DFT results

We ran DFT (PBEsol) on a (100) slab of AgCuIn2Se4 (space group I-42m, No. 121) (8.9 Å thick layer) and found that its electron affinity is 5.19 eV.
We ran r2SCAN+D3(BJ) on a sheet of ZrS2I2 (space group P-1) (2 layers) and found that its electron affinity is 4.59 eV.
Experimentally, ZnTe (F-43m) has an electron affinity of 3.5 eV (approximate value). We ran r2SCAN meta-GGA on the (10-10) surface of ZnTe (space group P63mc) (7.4 Å film) and found that its electron affinity is 3.54 eV.
When the (110) surface of NaSrAs (space group F-43m) (10.1 Å film) is calculated with optB88-vdW, the electron affinity is 2.93 eV.
We ran r2SCAN+D3(BJ) on a (100) slab of In4GaP4As (space group Imm2, No. 44) (6.2 Å thick layer) and found that its electron affinity is 4.62 eV.
We ran r2SCAN meta-GGA on a (10-10) slab of K2NaBi (space group P6_3/mmc, No. 194) (9.8 Å thick layer) and found that its electron affinity is 2.31 eV.
When the (010) surface of SrAgBiSe3 (space group P21/m) (6.3 Å film) is calculated with DFT (PBEsol), the electron affinity is 3.83 eV.
We ran SOGGA on a (11-20) slab of Cd3HgZnS5 (space group R3m, No. 160) (6.1 Å thick layer) and found that its electron affinity is 4.15 eV.
When a (11-20) slab of Cs2Y2S3Te (space group P3m1, No. 156) (10.3 Å thick layer) is calculated with r2SCAN+D3(BJ), the electron affinity is 1.79 eV.
We ran DFT (PBEsol) on a (010) slab of MgCdZnTe3 (space group Imm2, No. 44) (4.5 Å thick layer) and found that its electron affinity is 3.34 eV.
We ran HSE06+D3 on an ultrathin sheet of orthorhombic silicon diarsenide (space group Pbam, No. 55) (layer number N = 1) and found that its electron affinity is 3.64 eV.
We ran r2SCAN meta-GGA on a (11-20) slab of LiBa2AgP2 (space group P-6m2, No. 187) (8.9 Å thick layer) and found that its electron affinity is 2.11 eV.
We ran r2SCAN meta-GGA on a (100) slab of CsK2OsO4 (space group I-4m2, No. 119) (16.0 Å thick layer) and found that its electron affinity is 3.11 eV.
We ran DFT-LDA on the (100) surface of Cs2MoOBr5 (space group I4mm) (3.7 Å film) and found that its electron affinity is 4.68 eV.
We ran r2SCAN meta-GGA on the (001) surface of ScTaO4 (space group P21) (10.3 Å film) and found that its electron affinity is 0.96 eV.
When the (100) surface of CsLiCdTe2 (space group I-4m2) (9.2 Å film) is calculated with DFT (PBEsol), the electron affinity is 3.03 eV.